tetragonal Ag6InSn [No. 123] by PET-OMAD-S (machine-learned potential) (remark: without LO-TO splitting) -> ω_max(Γ) 160 cm-1
half-Heusler ZrCoSb by DFT (r2SCAN) (remark: without LO-TO splitting) -> ω_max(Γ) 235 cm-1
orthorhombic TiWSi4 [No. 22] by PET-MAD-S 1.6 (machine-learned potential) (remark: without LO-TO splitting) -> ω_max(Γ) 438 cm-1
TaW3S8 [Pmm2] by GFN1-xTB (tight binding) (remark: without LO-TO splitting) -> ω_max(Γ) 447 cm-1
PdNi3 [Cmmm] by MEAM (force field) (remark: without LO-TO splitting) -> ω_max(Γ) 291 cm-1
hexagonal La2O2S [No. 164] by PET-OMat-S (machine-learned potential) (remark: without LO-TO splitting) -> ω_max(Γ) 395 cm-1
Ga2NTe [R-3m] by PET-OMat-S (machine-learned potential) (remark: without LO-TO splitting) -> ω_max(Γ) 219 cm-1
orthorhombic CsRbPdIBr5 [No. 44] by rev-vdW-DF2 (remark: without LO-TO splitting) -> ω_max(Γ) 243 cm-1